Calculated properties

Nb replacing Al in cubic ordered Ga0.25Al0.75P (P-43m, no. 215) (an ordered alloy) was studied in HSE06 hybrid DFT, where its lowest stable charge equals 0.00 e. As replacing Zn in cubic ZnS was studied in DD-RSH-CAM (remark: a charge may not be stable), where its lowest stable charge equals -2 e.